Simulation summary

| Formula | Symmetry | Case | Method | Result | observed |
|---|---|---|---|---|---|
| hexagonal lanthana | - | uniaxial strain ∥ [11-20]: -1.5% | DFT-PBEsol | lowest zone-centre optic mode frequency (negative when imaginary) 103.0 cm-1; mean electronic dielectric constant ε∞ 4.882; static refractive index n(0) averaged over directions 2.210 | unstrained La2O3 (P-3m1): electronic permittivity = 4 (from refractive index squared), refractive index = 2 |
| ZnCdSSe | #8 | (001) in-plane biaxial strain of +0.5% | DFT-r2SCAN | maximum first-shell S–neighbour separation r_max 2.548 Å; lattice strain perpendicular to the (001) planes -0.537 % | - |
| chromium hexafluoride | #148 | pressure: 1 GPa | r2SCAN+rVV10 | lowest zone-centre optic mode frequency (negative when imaginary) 118.1 cm-1 | - |
| Li5Pd | P-62m | on the lattice of Mg5Pd | optB88-vdW | density of states within about 0.2 eV of the Fermi energy 0.359 states/eV per atom | - |
| ordered PtS₀.₂₅Se₁.₇₅ | #156 | - | rVV10 | enthalpy of formation -0.4 eV per atom | - |
| LaRh₂B₂N | #139 | - | DFT-PBEsol | V/N 12 Å³/atom | - |
| Rb2Ag2TiSe4 | C222 | - | r2SCAN+D3(BJ)-ATM | enthalpy of formation -1.1 eV per atom | - |
| BaSr2CaTe4 | Cmmm | - | SCAN | enthalpy of formation -1.9 eV per atom | - |